GGA-PBEsol run on diffusion of the interstitial Cu along the Σ5 (210)[001] symmetric tilt grain boundary in rock-salt ZrN (remark: not checked against measurements) finished: energy of the defect at the boundary minus that of the same defect in bulk ZrN = -7.41 eV